Computed values

crystal, symmetry, theory, result
C12H18ClNO2, "P21, No. 4", r2SCAN + spin-orbit coupling, valence-band spin splitting Δ_v 1 meV; spin-splitting energy ΔE (CB) 0.00 meV
C1 Cs2 N2, "Immm, No. 71", r2SCAN + spin-orbit coupling, valence-band spin splitting Δ_v 0.00 meV; VB spin-splitting coefficient α 0.00 eV Å; spin-splitting energy ΔE (CB) 0.00 meV; CB spin-splitting coefficient α 0.00 eV Å
Cu1 Pd1 Sb1 Se3, "P212121, No. 19", r2SCAN + spin-orbit coupling, valence-band spin splitting Δ_v 35 meV; spin-splitting energy ΔE (CB) 14 meV
As3 H1 Sr5, "P63/mcm, No. 193", r2SCAN + spin-orbit coupling, valence-band spin splitting Δ_v 0.00 meV; VB spin-splitting coefficient α 0.00 eV Å; spin-splitting energy ΔE (CB) 0.00 meV; CB spin-splitting coefficient α 0.00 eV Å